First-principles data

Calculations on diffusion of the pair of substitutional As and a vacancy on Si sites along the (112)[1-10] symmetric tilt grain boundary in C11b WSi2 with DFT (r2SCAN) (remark: not checked against measurements) yield a defect formation energy at the boundary minus that of the same defect in bulk WSi2 of -1.83 eV.